Computed values

Task: estimate the r²SCAN result for CaRhGa2 in Cmcm.
Answer: average Bader volume per Ca atom 13.8 Å3, average Bader volume per Rh atom 22.8 Å3 and average Bader volume per Ga atom 19.7 Å3

Task: estimate the r²SCAN+U result for KNaUBr6 in P-31c.
Answer: average Bader volume per K atom 23.2 Å3, average Bader volume per Na atom 9.8 Å3, average Bader volume per U atom 20.3 Å3 and average Bader volume per Br atom 45.0 Å3